Calculated properties

At the PBE0@PBE level, the (100) surface plane of ordered Ga₀.₂₅Al₀.₇₅N (Pmn2₁) (6.3 Å slab) shows an ionisation energy of 7.1 eV.

At the HSE06@PBE level, BiSbS₃ (Pnma) shows a computed band gap of 1.6 eV.